Calculated properties

## BaAgZn2Ga intermetallic (Imm2), under 2 GPa pressure
DFT (PBEsol) results
remark: without LO-TO splitting
highest phonon wavenumber at q = 0 (without LO–TO splitting): 188 cm⁻¹

## beryllium lead sulfide (BePbS2) (Pmc21)
r2SCAN meta-GGA results
theoretical band gap Eg: 1.28 eV

## K2HfCl4Br2 (I4/m), on the lattice of Rb2HfCl4Br2
r2SCAN meta-GGA results
lowest optical phonon frequency at Γ (imaginary shown as negative): 25.13 cm⁻¹
relative permittivity εr (electronic contribution, averaged over directions): 2.765
directionally averaged long-wavelength refractive index: 1.663
ne − no: 0.043

## NbSe2Te2W (P3m1)
rVV10 results
remark: without LO-TO splitting
highest phonon wavenumber at q = 0 (without LO–TO splitting): 273 cm⁻¹

## Sc2InGaO6 (P-3m1)
DFT (PBEsol) results
electron effective mass: 0.28 m_0

## lanthanum lutetium tin nitride (La2LuSnN) (P4/mmm)
TM results
remark: doubtful: the cell isn't fully relaxed
density of states within about 0.2 eV of the Fermi energy: 0.801 states/eV per atom

## NbTa2C2 (R-3m), on the lattice of NbV2C2
r2SCAN meta-GGA results
electrical resistivity at 300 K: 9.7 micro-ohm cm

## lead magnesium tin sulfide (PbMgSnS3) (P3m1)
MACE-MPA-0 (machine-learned potential) results
lowest optical phonon frequency at Γ (imaginary shown as negative): 44.70 cm⁻¹

## ordered Si0.5Ge0.5O2 (P1), under 6 GPa pressure
MACE-MPA-0 (machine-learned potential) results
remark: without LO-TO splitting
highest phonon wavenumber at q = 0 (without LO–TO splitting): 1086 cm⁻¹

## AlGeNi5 (P4/mmm)
PET-OMat-S (machine-learned potential) results
volume: 12.3 Å3/atom

## ISeY (Pmmn), (001) biaxial strain, ε = -1%
r2SCAN+D3(BJ) results
remark: without LO-TO splitting
highest phonon wavenumber at q = 0 (without LO–TO splitting): 214 cm⁻¹

## Hf3TiZr4N2 (Fmmm)
DFT (PBEsol) results
density of states within about 0.4 eV of the Fermi energy: 0.862 states/eV per atom
arithmetic mean of the Voigt and Reuss shear moduli: 79.67 GPa
aggregate Young's modulus Y (VRH): 203.2 GPa
highest zone-center phonon frequency of the computed cell: 544.6 cm⁻¹
ΔE_mix vs. P4/mmm Hf2Zr2N and P4/mmm Ti2Zr2N: 6.591 meV per atom
isotropic Poisson ratio (VRH): 0.275

## SrPt2Zn3 intermetallic (P6/mmm)
r2SCAN meta-GGA results
density of states within about 0.2 eV of the Fermi energy: 0.335 states/eV per atom
intraband plasma frequency ωp (isotropic average): 6.418 eV
ħω_p,ab: 5.087 eV
free-carrier plasma energy in the c direction: 8.474 eV
product of resistivity and electron mean free path, averaged over directions: 11.13 10⁻¹⁶ Ω m²
in-plane ρ0 × λ (⊥ c): 15.63 10⁻¹⁶ Ω m²

## HfRu3N4 (Pm-3m)
SOGGA results
volume: 10.0 Å3/atom

## lutetium scandium boride (Lu3ScB8) (P6/mmm)
r2SCAN+SOC results
density of states within about 0.4 eV of the Fermi energy: 0.263 states/eV per atom

## barium lanthanum ruthenium oxide (Ba2LaRuO6) (R-3), under uniaxial strain of +2% in the [0001] direction
DFT (PBEsol) results
remark: not the ground state
lowest optical phonon frequency at Γ (imaginary shown as negative): -36.65 cm⁻¹

## CaGePtSi2 (I4mm)
DFT (PBEsol) results
second-order elastic constant C33: 173.4 GPa
second-order elastic constant C44: 44.61 GPa
intraband plasma frequency ωp (isotropic average): 4.437 eV
ħω_p,ab: 4.674 eV
free-carrier plasma energy in the c direction: 3.920 eV
product of resistivity and electron mean free path, averaged over directions: 18.60 10⁻¹⁶ Ω m²

## WRhPtNi intermetallic (I-4m2)
r2SCAN meta-GGA results
in-plane ρ0 × λ (⊥ c): 11.47 10⁻¹⁶ Ω m²
ρ × λ parallel to the c axis: 8.505 10⁻¹⁶ Ω m²

## FePt2 intermetallic (Immm)
MACE-MPA-0 (machine-learned potential) results
remark: without LO-TO splitting
highest phonon wavenumber at q = 0 (without LO–TO splitting): 187 cm⁻¹

## yttrium niobium sulfide (YNbS4) (C2/c)
DFT (PBEsol) results
remark: without LO-TO splitting
highest phonon wavenumber at q = 0 (without LO–TO splitting): 427 cm⁻¹

## K2NiF4-type CrO4Sr2
DFT-LDA results
total magnetic moment per atom: 0.26 Bohr magnetons per atom

## Ga4P4SZn (R3m), (11-20) biaxial strain, ε = +0.5%
MACE-MPA-0 (machine-learned potential) results
volume: 20.9 Å3/atom

## tungsten molybdenum vanadium carbide (WMoVC3) (P-6)
r2SCAN meta-GGA results
D_calc: 10.15 g/cc
mean nearest-neighbour (NN) spacing: 2.157 Å
cell parameter a: 4.988 Å
cell parameter along the c axis: 2.783 Å
average nearest-neighbor distance at the 6-coordinate V site: 2.146 Å

## K2ZrWO6 (Fm-3m)
DFT (PBEsol) results
volume: 13.1 Å3/atom